Cu2AgKBr4 (I222, #23) was studied in DFT-PBEsol, where its bulk modulus equals 13 GPa.
half-Heusler LiCaP (F-43m) was studied in DFT (LDA), where its bulk modulus equals 47 GPa.
Within DFT-PBEsol, NiRuSc2 (Fm-3m, #225) is found to have a bulk modulus of 140 GPa.
ordered InSe0.25S0.75 (Pm, #6) was studied in rVV10, where its bulk modulus equals 30 GPa.